First-principles data

r2SCAN with half a core hole run on a-In–Ga–Zn–O with cation ratio In:Ga:Zn = 4:2:3, O atom (neighbours Zn at 1.98 Å (which has 4 O), Zn at 2.00 Å (4 O), In at 2.13 Å (6 O), Zn at 2.16 Å (5 O)), quenched, defect-free, sample ID 4, 1 eV broadening applied, energy calibrant: measured ZnO peak (remark: not checked against measurements; a learned potential made the glass) finished: O K-edge σ_abs at peak 1 of 2 = 1.10 Mb, O K-edge XAS peak cross-section (peak 2 of 2) = 0.88 Mb
rev-vdW-DF2 run on CHC adsorbed on Ni/Si-terminated NiSi(111) precovered with 10.4 Si per nm², 1.16 nm² cell finished: shortest C–Si bond length between adsorbate and surface = 1.88 angstrom, shortest C–Ni bond length between adsorbate and surface = 2.18 angstrom, carbon–carbon bond length in the adsorbate = 1.40 angstrom, C–H bond length in the adsorbate = 1.10 angstrom
r2SCAN ΔSCF on r2SCAN+rVV10 geometries run on a-Si3N4 with 4.3 NH2/nm² and 4.3 NH/nm², C atom (in C2H6In; bonded to 3 H and In; one of 2 alike) of reacted InMe3 (split into C2H6In (on N) and CH3 (on Si)), surface coverage 0.86 nm⁻² (remark: its lab check passed, but had no case like this; one small patch, and a learned potential made the glass; the surface is metastable, as it has a lower form; other products may be lower) finished: C 1s binding energy (referenced to the vacuum level of the adsorbate-free surface, calibrated to one measured line) = 288.02 eV
binary-encounter-Bethe (BEB) theory on Hartree-Fock orbitals with an ωB97M-V threshold run on gaseous [AlI3]2, name: aluminium triiodide dimer (remark: not checked against measurements) finished: total electron-impact ionization cross section at 10 eV = 0.177 Å², total electron-impact ionization cross section at 12 eV = 2.82 Å², total electron-impact ionization cross section at 15 eV = 9.46 Å², total electron-impact ionization cross section at 20 eV = 18.8 Å², total electron-impact ionization cross section at 30 eV = 28.9 Å², total electron-impact ionization cross section at 50 eV = 34.4 Å²
r2SCAN ΔSCF run on InGaZnO4 with an amorphous structure, Ga atom (neighbours O at 1.83, 1.83, 1.87 and 1.88 Å; nearest metal Ga at 2.96 Å; 2.4 Å from the defect) at interstitial H (charge +1; as a hydroxyl; nearest metals Ga at 2.4 Å, Zn at 2.5 Å, Zn at 2.7 Å, Zn at 2.8 Å and Ga at 3.0 Å) (remark: not checked against measurements; a learned potential made the glass; without the cell's charged background, about 0.2 eV higher per unit of positive charge) finished: Ga 2p XPS binding energy shift vs. the mean over Ga atoms in the defect-free film = 0.50 eV
CCSD(T)//ωB97X-D3(BJ) run on gas-phase NbO⁺ production via e⁻ + NbO(NH2) → NbO⁺ + NH2 + 2e⁻ (remark: not checked against measurements; some of this molecule's thresholds have a large triples correction) finished: thermodynamic threshold (T = 0 K) = 10.81 eV
ωB97M-V/SMD//B3LYP-D4 run on the aqueous cleavage of the Si-O bond of Si(OH)2F-OSi(OH)3 (a cluster model of SiO2) by water (helped by ethylenediamine), 3 further explicit waters, etchant at 1 mol/L, associative path (remark: this method missed its lab check) finished: ΔE‡_elec(gas) contribution to ΔG‡ (25 °C) = -78.1 kJ/mol, continuum solvation contribution to ΔG‡ at 25 °C = 113.5 kJ/mol, vibrational zero-point term in the activation Gibbs energy at T = 25 °C = -1.8 kJ/mol, thermal enthalpy term in the activation free energy at 25 °C = -1.0 kJ/mol, −TΔS‡ at 25 °C = 4.9 kJ/mol
CCSD(T)//ωB97X-D3(BJ) run on ionizing electron–Ge(NH2) collision yielding NH2⁺ + Ge + 2e in the gas phase (remark: not checked against measurements; an atom's spin-orbit lowering may be too small) finished: thermodynamic threshold (T = 0 K) = 14.74 eV
transition-state theory on r2SCAN+rVV10 run on clean C54-TiSi2(001), reaction BuPO3H2 → C4H10O3P* + H* (by C-H scission; BuPO3H2 = butylphosphonic acid), supercell area 1.57 nm², p_gas = 10 Pa (remark: this method missed its lab check on sticking probabilities; assumes that the H is carried off; other bonds change too; the slab has a lower form; with estimated vibrations) finished: lg(r_net / s⁻¹) per site, competing pathways excluded, T = 150 °C = -0.3, lg(r_net / s⁻¹) per site, competing pathways excluded, T = 250 °C = 2.4, lg(r_net / s⁻¹) per site, competing pathways excluded, T = 350 °C = 3.9, lg(r_net / s⁻¹) per site, competing pathways excluded, T = 450 °C = 4.2
ωB97M-V//ωB97X-D3(BJ) run on gas-phase AlCl3⁺ production via e⁻ + AlCl3(PH3) → AlCl3⁺ + PH3 + 2e⁻ (remark: not checked against measurements) finished: thermodynamic threshold (T = 0 K) = 12.12 eV
RPBE//r2SCAN+rVV10 run on non-crystalline RuO2 skin on Ru(0001) carrying 3.8 OH groups per nm² (native oxide of ruthenium, modelled), reaction O-H* + RuO4 → O-RuO3(OH)*, A = 1.57 nm² per cell (remark: r2SCAN+rVV10 missed its lab check on barriers; a structure isn't fully relaxed; includes a rearrangement of the surface; its electronic state is in doubt; one patch of a glass that a learned potential made) finished: activation energy E_a referenced to the adsorbed state = 0.69 eV
r2SCAN ΔSCF on r2SCAN+rVV10 geometries run on Ru(0001) (clean surface), F atom (bonded to W, and to Ru of the surface; F-W 2.14 Å, F-surface Ru 2.22 Å) of intact adsorbed WF6, surface coverage 0.99 nm⁻² (remark: its lab check passed, but had no case like this) finished: F 1s binding energy (referenced to the Fermi level, calibrated to one measured line) = 683.06 eV
ωB97M-V/SMD//B3LYP-D4 with no outer waters run on aqueous conversion of [TaO(OH)3(H2O)2] and C2H6O2 into [Ta(C2H4O2)(OH)3(H2O)] with elimination of 2 H2O, ligand, in any protonation state: ethylene glycol (remark: not checked against measurements, and ωB97M-V/SMD's mean absolute error on binding constants is 8.1 log units) finished: decimal logarithm of the equilibrium constant K at 25 °C = 4.9, ΔG°_rxn(25 °C) = -27.9 kJ/mol
transition-state theory on HSE06-D3(BJ)//r2SCAN+rVV10 run on wurtzite-structure (B4) CoO(0001) with 5.7 bridging OH per nm², standing in for the native oxide of cobalt, reaction HfCl4 → HfCl3* + Cl*, supercell area 1.40 nm², p_gas = 10 Pa (remark: r2SCAN+rVV10 missed its lab check on sticking probabilities; includes a rearrangement of the surface) finished: Arrhenius activation energy of the reaction from the adsorbed state at 250 °C = 0.32 eV, log10 of the surface reaction rate constant relative to the adsorbed state, k in s⁻¹, T = 250 °C = 9.2
HSE run on amorphous gallium zinc oxide (Ga:Zn = 5:1 in atomic ratio) with interstitial hydrogen, number of atoms: 174, sample index: 4, Fermi level: CBM, reference: ½H2 (remark: a learned potential made the glass; not checked against measurements; includes a lasting rearrangement of the glass) finished: formation energy of the charge -1 defect at its most stable site as an OH group with two electrons trapped alongside = 0.19 eV
optB88-vdW//rev-vdW-DF2 run on cyclo[CH2CH2CH2CH2CH2CH] adsorbed on Mo(111) (remark: the same calculation in rev-vdW-DF2 missed its lab check) finished: formation energy referenced to gas-phase CH4 and H2 = 3.48 eV
transition-state theory on HSE06-D3(BJ)//r2SCAN+rVV10 run on a-SiO2 surface terminated by 4.1 Si-CH3 nm⁻², reaction MoOCl4 → MoOCl3* + Cl* (opening one of the surface's Si-O bonds), supercell area 1.45 nm², p_gas = 10 Pa (remark: r2SCAN+rVV10 missed its lab check on sticking probabilities; a higher saddle may lie on the way; may include the release of crowding strain; one patch of a glass that a learned potential made; the product can fall back, so it assumes a further step that takes 1 s; the slab may have a lower form; with estimated vibrations) finished: lg(r_net / s⁻¹) per site, competing pathways excluded, T = 150 °C = -16.8, lg(r_net / s⁻¹) per site, competing pathways excluded, T = 250 °C = -16.1, lg(r_net / s⁻¹) per site, competing pathways excluded, T = 350 °C = -15.6, lg(r_net / s⁻¹) per site, competing pathways excluded, T = 450 °C = -15.3
r²SCAN run on ZnTe [F-43m], Sc on Zn's site at the intrinsic stacking fault on (111), charge +1 finished: Q_Bader(Sc), site nearest the fault plane = 1.68 e, nearest-neighbor distance of Sc on the site nearest the fault plane = 2.786 angstrom, scandium Bader net charge away from the fault (bulk-like site) = 1.68 e, shortest interatomic distance to Sc at a site far from the fault = 2.783 angstrom
harmonic transition-state theory on RPBE//rev-vdW-DF2 run on decomposition of surface-bound N(CH3)3 to surface-bound CH3N(CH2)CH3 and hydrogen adatom on Pt(111) finished: log10 of the forward rate coefficient in s⁻¹ at 200 °C = 11.1, log10 of the forward rate coefficient in s⁻¹ at 300 °C = 11.8, log10 of the forward rate coefficient in s⁻¹ at 400 °C = 12.3, log10(k_rev/s⁻¹) at 300 °C, per site at unit coverages = 11.1, log10 of the reactive sticking probability at 300 °C = -4.6
r2SCAN+rVV10 run on (2×2)-O_fcc/Ir(111) at θ_O = 0.25, C atom (bonded to H, 2 C and Ru, and to Ir of the surface) of intact adsorbed Ru(EtCp)2, surface coverage 0.98 nm⁻² (remark: partly dissociated, with a bond stretched by over 18%) finished: length of the C–H bond = 1.28 angstrom, internuclear distance of the carbon-carbon bond = 1.47 angstrom, length of the C–Ru bond = 2.19 angstrom, C(adsorbate)-Ir(surface) bond distance = 2.10 angstrom, height h above the top non-H atom of the adsorbate-free slab = 1.0 angstrom
PBE0-D3(BJ)//ωB97X-D3(BJ) run on the gas-phase abstraction MoO2Cl2 + SiCl3 → MoO2Cl + SiCl4 (remark: the same calculation in ωB97M-V missed its lab check on activation energies) finished: activation enthalpy ΔH‡ at 298 K for the doublet pathway from isolated reactants = -9.7 kJ/mol
scalar-relativistic r2SCAN run on isolated system of one neutral phosphorus atom and one neutral zirconium atom, spin-polarized (unrestricted), lowest state found finished: ⟨S²⟩ value at R = 1.1 Å = 3.75, ⟨S²⟩ value at R = 1.2 Å = 3.75, ⟨S²⟩ value at R = 1.3 Å = 3.76, ⟨S²⟩ value at R = 1.4 Å = 3.76, ⟨S²⟩ value at R = 1.5 Å = 3.76, ⟨S²⟩ value at R = 1.6 Å = 1.05
LAK on r2SCAN geometries run on a-In–Ga–Zn–O with cation ratio In:Ga:Zn = 5:1:3, O vacancy (charge +1; the missing O was bonded to 4 In; nearest metals In at 2.0 Å, In at 2.0 Å, In at 2.3 Å, In at 3.6 Å and In at 3.7 Å) (remark: not checked against measurements; a learned potential made the glass; it may ionize in a larger cell; this form is never the stable one in HSE06) finished: standard deviation σ of the entire In, Ga and H hyperfine pattern in ESR = 185.8 mT, rms EPR linewidth ΔB_rms (whole pattern, In, Ga and H hyperfine structure, top-contributing nucleus left out) = 119.8 mT, spin participation ratio (as a fraction of a cell of about 170 atoms) = 0.087
r2SCAN+rVV10 run on AlN(10-10), with one NH2 on each top Al and one H on each top N, band of the Si-N stretch of NH bonded to Al and Si (mixed with the skeletal bend at Si bonded to three C and N; bend of NH bonded to three Al; one mode per cell) at the reacting site after the step N-H* + SiMe3(NMe2) → N-SiMe3* + HNMe2, 0.9 nm² cell (remark: the product may have lower forms) finished: harmonic normal-mode frequency = 927 cm^-1